Simulation summary

tetragonal SrTiO₃(001) (TiO₂ termination), clean at the outset, after O→Br exchange of 2.5 O per nm² with 2 Br per O removed (cell area 1.21 nm²) was studied in HSE06//r2SCAN+rVV10 (remark: a rebuilt layer, which a real surface needn't reach), where its HOMO level of the slab's upper half relative to vacuum equals -7.99 eV and its local LUMO energy in the slab's upper half (vacuum level as zero) equals -5.04 eV. Within PBEsol, the band of the umbrella of CH3 bonded to Al (the higher in wavenumber of 2 such; 4 modes per cell) at the reacting site after the step O-SiMe3* + Al2Me6 → O-Al2Me5* + SiMe4 (earlier: SiMe3(NMe2) binds at O-H and loses NMe2 as HNMe2) on hydroxylated α-Al₂O₃(0001) surface with 15.3 bridging OH groups per nm² (simulation cell of 1.4 nm²) (remark: not checked against measurements; the product may have lower forms; rough, from few k-points) is found to have an in-plane IR intensity per cell (x + y) of 84 km/mol. Within HSE06, a complex of a Ca atom occupying a Ga lattice site and a Zn atom occupying a Ga lattice site in wurtzite GaN (#186) (charge -1, spin 1/2, about Cs symmetry, nucleus: Ca with 4 N at 2.21 to 2.26 Å, part of the defect, 2.23 Å from the atom with the most spin) is found to have a ⁴³Ca quadrupolar coupling constant C_Q of -2.67 MHz, a quadrupolar asymmetry parameter η_Q of 0.60, a Voronoi spin population of the atom of 0.042 electrons, a s-orbital spin population in the atom's PAW sphere of 0.006 electrons, an atomic p spin population ρ_p (PAW sphere) of 0.011 electrons and a d contribution to the site's PAW-sphere spin magnetisation of 0.027 electrons. One impact of a neutral 25 eV Ar atom on β-Si₃N₄(0001) with 6.0 NH₂ and 6.0 NH groups per nm², Cl-substituted at 6.0 NH₂ sites per nm² (at normal incidence onto a 0 K slab, aimed 0.1 Å from the highest Si, flight line 1.00 Å from Cl (1.7 Å above the top) and 0.10 Å from Si (0.1 Å below the top), depth below the top host atom, heights above it negative) was studied in r2SCAN molecular dynamics (remark: one trajectory, not a mean), where its potential energy gained by the system at time 37.6 fs equals 5.29 eV, its potential energy gained by the system at time 49.6 fs equals 13.42 eV, its potential energy gained by the system at time 112.5 fs equals 11.43 eV, its potential energy gained by the system at time 156 fs equals 10.42 eV, its potential energy gained by the system at time 177 fs equals 9.18 eV and its potential energy gained by the system at time 214.5 fs equals 7.82 eV. a homoepitaxial Au adatom at a close-packed step on Au(100) was studied in transition-state theory on r2SCAN+rVV10 (remark: this method missed its lab check on barriers), where its rate constant k(25 °C) per path for descent of the step by hopping equals 0.034 s⁻¹, its rate constant k(100 °C) per path for descent of the step by hopping equals 20 s⁻¹, its rate constant k(250 °C) per path for descent of the step by hopping equals 30000 s⁻¹ and its rate constant k(400 °C) per path for descent of the step by hopping equals 1.7e+06 s⁻¹. An O atom (bonded to 3 Ga; 2.73 Å from the defect) at an O vacancy holding two H (charge 0; as two H on metals; the missing O was bonded to 3 Ga; nearest metals Ga at 2.0 Å, Ga at 2.1 Å, Ga at 2.5 Å, Ga at 3.4 Å and In at 3.5 Å) in a-In-Ga-O (cation ratio In:Ga = 1:5) was studied in HSE06 on r2SCAN geometries (remark: such values missed their lab check; a learned potential made the glass), where its ¹⁷O quadrupole coupling C_Q (eQV_zz/h) equals 5.26 MHz. N absorbed interstitially just under the (111) surface of Cu (N coverage 5.9 atoms/nm² (3 per cell), most weakly bound atom at its most stable site 2.15–4.3 Å below the surface, the rest staying adsorbed) was studied in rev-vdW-DF2 (remark: this atom moved to a lower site on the surface, so it may no longer be the most weakly bound; a whole plane shifted sideways, so it may depend on the slab's size), where its height of the nitrogen atom over the uppermost atoms of the pristine surface equals -2.87 angstrom, its closest nitrogen–copper contact distance equals 1.93 angstrom, its distance from N to its nearest N neighbor in the adlayer equals 3.78 angstrom and its Bader charge on N equals -1.10 e. Within r2SCAN, a single O atom inserted into amorphous Ti₃₈B₂₅N₃₇ (saddle point that sets the percolation threshold energy in one cell, nearby Ti at 1.82, 1.85 and 1.91 Å) (remark: a learned potential made the glass) is found to have an imaginary mode frequency of O, lowest of three, host atoms frozen of 114 cm^-1, a vibrational wavenumber of O in the frozen host (intermediate of three modes) of 565 cm^-1 and an O vib. freq. (highest of 3, fixed host) of 756 cm^-1. solid Al(C5Me5)2H (orthorhombic molecular crystal in Pbca with 8 formula units in the unit cell) was studied in rev-vdW-DF2, where its mass per unit volume equals 1.089 g/cm³, its smallest of the lattice parameters a, b and c equals 12.630 angstrom, its second-largest lattice constant equals 14.900 angstrom and its longest unit-cell edge equals 19.353 angstrom. a single Ni adatom on W(110) under 1.5% of biaxial compression was studied in r2SCAN+rVV10, where its nearest-neighbor W distance at the saddle point of the minimum-barrier hop equals 2.34 angstrom, its height h at the TS of the most favorable hop, above the top atom of the clean surface equals 1.88 angstrom, its Bader charge at the transition state for the most favourable hop equals -0.30 e and its abs(μ_spin) on the adatom (Hirshfeld, easiest-hop saddle) equals 0.00 μB. Ti on Mo's site beside a vacancy of Te in free-standing monolayer 2H-MoTe2 was studied in rev-vdW-DF2 (remark: such values missed their lab check), where its acceptor level (0/-) above E_v equals 0.60 eV and its acceptor level (0/-) below E_c equals 0.50 eV. The etch step (*CH2)2(*O)SiF + H(g) → (*CH2)(*O)SiHF + *CH2• (H• breaking the Si-C back bond, from the Si side; CH2 in place of two of the site's O neighbours) on α-cristobalite SiO₂(101) with 4.9 single Si-OH groups per nm² (cell area 1.63 nm²) was studied in rev-vdW-DF2//r2SCAN+rVV10 (remark: r2SCAN+rVV10 missed its lab check on barriers; semilocal DFT tends to lower or remove radicals' barriers), where its barrier height measured from the adsorbed state equals 0.56 eV and its effective activation energy E_a,eff (largest uphill climb from any state to a later one) equals 0.56 eV.